Computed values

formula & space group & case & method & remark & net spin magnetisation per cell [μB] & largest atomic spin magnetic moment [μB] \\
\hline
SnGeBi4Se8 & - & lead-on-bismuth substitution (site 3 of 4) in a sheet, doped with 12.5% lead & DFT-PBEsol & doubtful: the moment doesn't fit the electron count, so bands are partly filled on this k-mesh & 0.781 & 0.076 \\
SnPtS2Se2 & No. 156 & phosphorus-on-selenium substitution (site 1 of 4), substitution level 1/12 & r2SCAN+D3(BJ) & - & 0.991 & 0.207 \\
In2Ga2SSe3 & P3m1 & Pb substituting for In (site 1 of 2), 25% Pb & PBEsol+D3 & doubtful & 0.211 & 0.070 \\
HfSn2S5Se & No. 156 & antimony-on-sulfur substitution (site 1 of 5), doped with 5% antimony & PBE+D3(BJ) & doubtful: the moment doesn't fit the electron count, so bands are partly filled on this k-mesh & 0.555 & 0.104 \\
Mo2SSe3 & P3m1 & P substituting for S (site 2 of 2), 1 in 6 & optB88-vdW & doubtful & 0.356 & 0.111 \\
Ga3ScAl2N6 & No. 157 & lead-on-gallium substitution, doped with 16.7% lead & DFT-r2SCAN & - & 0.960 & 0.160 \\
Y2Sc4In2CN7 & No. 43 & widely separated impurity pair & AM05 & doubtful: the moment doesn't fit the electron count, so bands are partly filled on this k-mesh & 0.714 & 0.066 \\
willemite-II silicon nitride & - & indium-on-silicon substitution, doped with 16.7% indium & TASK & - & 1 & 0.079 \\
cubic gallium arsenide & - & neutral arsenic interstitial, 32-atom supercell & PBE+D3(BJ) & doubtful: the moment doesn't fit the electron count, so bands are partly filled on this k-mesh & 0.878 & 0.128 \\
Rb2MnTe2 & No. 15 & neutral rubidium vacancy, 30-atom supercell & RPBE & - & 29 & 4.332 \\
LaYAl2O6 & No. 155 & mercury-on-aluminum substitution, substitution level 1/8 & DFT-PBEsol & - & 1 & 0.199 \\
cadmoselite (cadmium selenide) & - & iodine-on-selenium substitution, doped with 25% iodine & DFT-HSE06 & doubtful & 0.125 & 0.041 \\